First-principles data

Within r2SCAN+rVV10 with HSE06 band edges, fcc Ni(100) on a cubic LiBr(100) substrate (remark: this method failed a lab check: a barrier's change between two metals on one substrate) is found to have an electron barrier height of 2.35 eV and a hole barrier height of 3.79 eV. rhombohedral CuGaO₂(01-12) on top of cubic GaAs(110) was studied in r2SCAN+rVV10 with HSE06 band edges, where its Ev(CuGaO₂) - Ev(GaAs) equals -1.04 eV and its Ec(CuGaO₂) - Ec(GaAs) equals 0.0981 eV.